DFT results

compound; case; theory; remark; longitudinal sound speed along c at open circuit [km/s]
wurtzite AlN with Ga on 8.33% of the cation sites and La on 8.33% of the cation sites; stress-free, one quasi-random Al40Ga4La4N48 cell; DFT-HSE06; -; 9.42
Ga-doped wurtzite Al0.75Sc0.25N with Ga on 8.33% of cation sites; (0001) film at -1% biaxial strain, one quasi-random Al32Sc12Ga4N48 cell; DFT-r2SCAN; not checked against measurements; 9.29
Y-doped wurtzite GaN with Y on 25% of cation sites; stress-free, one quasi-random Ga36Y12N48 cell; DFT (LDA); not checked against measurements; 6.77
wurtzite AlN:Mg,Hf (25 cation% Mg, 25 cation% Hf, substituted only in every second basal plane); stress-free, Al24Mg12Hf12N48 cell; r²SCAN+rVV10; -; 6.67
Sc-doped wurtzite GaN with Sc on 25% of cation sites; (0001) film at +1% biaxial strain, one quasi-random Ga36Sc12N48 cell; DFT (LDA); not checked against measurements; 7.12
charge-compensated wurtzite Al0.67Sc0.33N with 2.08% of the cation sites and 2.08% of the N sites vacant; stress-free, one quasi-random Al31Sc16N47 cell; DFT-r2SCAN; -; 8.47
Zn0.67Mg0.33O (wurtzite, [V_O] = 4.17% of O sites, uncompensated); stress-free, one quasi-random Zn32Mg16O46 cell; DFT (LDA); not checked against measurements; 6.50
In-doped wurtzite Al0.83Sc0.17N with In on 8.33% of cation sites; stress-free, one quasi-random Al36Sc8In4N48 cell; DFT-PBEsol; -; 8.89
Sc-doped wurtzite AlN with Sc on 8.33% of cation sites; (0001) film at +2% biaxial strain, one quasi-random Al44Sc4N48 cell; DFT-PBEsol; not checked against measurements; 9.68
wurtzite Al0.67Sc0.33N with B on 16.7% of the cation sites; (0001) film at 0% biaxial strain, one quasi-random Al24Sc16B8N48 cell; DFT-PBEsol; not checked against measurements; 8.22
La-doped wurtzite Al0.75Sc0.25N with La on 8.33% of cation sites; stress-free, one quasi-random Al32Sc12La4N48 cell; r²SCAN+rVV10; -; 8.48
wurtzite Al0.67Sc0.33N with Zn on 2.08% of the cation sites and Si on 2.08% of the cation sites; stress-free, one quasi-random Al30Sc16SiZnN48 cell; DFT (LDA); -; 8.49